Calculated properties

compound; system; method; remark; result
NEt3 adsorbed on β-Si3N4(0001) with 6.0 F and 6.0 NH per nm²; 0.67 intact molecules per nm²; HSE06-D3//r²SCAN+rVV10; not checked against measurements; binding energy to the surface (negative if bound) -0.62 eV
1,3-cyclohexadiene adsorbed on α-cristobalite SiO2(101) with 4.9 single silanols per nm²; 0.61 intact molecules per nm²; r²SCAN+rVV10; this method missed its lab check; binding energy to the surface (negative if bound) -0.59 eV
SiI4 adsorbed on hydroxylated monoclinic HfO2(-111), with 2.3 terminal OH and 2.3 bridging OH per nm²; coverage 0.76 per nm², intact; ωB97M-V//r²SCAN+rVV10; "not checked against measurements; partly dissociated, with a bond stretched by over 18%; at best metastable, as a reacted form is lower in r2SCAN+rVV10"; binding energy to the surface (negative if bound) -1.49 eV
cyclo-CH(SiH3)CHCHCHCH adsorption structure on CoSi2(110) with Co/Si surface termination; -; RPBE//rev-vdW-DF2; the same calculation in rev-vdW-DF2 missed its lab check; "ΔE_ads (negative for stable adsorption) -0.17 eV; formation energy taking SiH4(g), CH4(g) and H2(g) as reference states 6.50 eV"